crystal & space group & system & functional & remark & result \\
\hline
rocksalt indium(II) selenide & Fm-3m, #225 & - & PBE+D3(BJ) & - & density of states within about 0.2 eV of the Fermi level 0.487 states/eV per atom; mean Fermi velocity 8.612 10⁵ m/s; shear modulus (Hill average) 14.94 GPa; Young's modulus (Hill average) 41.25 GPa; energy relative to the C2/m structure 33.18 meV/atom \\
IrRhAl & P3m1 & - & RPBE & - & density of states within about 0.2 eV of the Fermi level 0.853 states/eV per atom; mean Fermi velocity 3.436 10⁵ m/s \\
TaRu3 & Pm-3m, #221 & +1.5% [110] uniaxial strain, lateral dimensions fixed & LDA (VWN) & - & density of states within about 0.2 eV of the Fermi level 1.156 states/eV per atom; mean Fermi velocity 4.676 10⁵ m/s \\
Cr3Ge & Pm-3m, #221 & -2.25% (111) biaxial strain & r²SCAN & doubtful: the average over energy may be far from the value at the Fermi level itself, and can even change the other way & density of states within about 0.2 eV of the Fermi level 1.154 states/eV per atom \\
Al2Au & I4/mcm, #140 & 9 GPa & GGA-PBEsol & - & density of states within about 0.2 eV of the Fermi level 0.338 states/eV per atom \\
Mn3Co3Ni4 & P4mm, #99 & - & WC & - & density of states within about 0.2 eV of the Fermi level 1.380 states/eV per atom; spin polarisation near the Fermi level 8.60 %; largest spin moment on one atom 1.815 μB \\
YNb3C3 & P-6m2, #187 & - & WC & - & density of states within about 0.2 eV of the Fermi level 0.758 states/eV per atom \\
Ge5Si2C3 & R3m, #160 & - & r²SCAN & - & density of states within about 0.2 eV of the Fermi level 0.159 states/eV per atom \\
CdCrTe2 & R3m, #160 & - & r²SCAN & - & density of states within about 0.2 eV of the Fermi level 0.470 states/eV per atom; mean Fermi velocity 3.827 10⁵ m/s; spin polarisation near the Fermi level 100 %; largest spin moment on one atom 3.798 μB \\
WHfSe4 & P3m1, #156 & - & rVV10 & - & density of states within about 0.2 eV of the Fermi level 0.323 states/eV per atom \\
NbTi2Al6 & C222, #21 & in the NbW2Al6 lattice & GGA-PBEsol & - & density of states within about 0.2 eV of the Fermi level 1.074 states/eV per atom \\
CsCl-type cobalt monoaluminide & - & 6 GPa & GGA-PBE & - & density of states within about 0.2 eV of the Fermi level 0.401 states/eV per atom; mean Fermi velocity 2.901 10⁵ m/s \\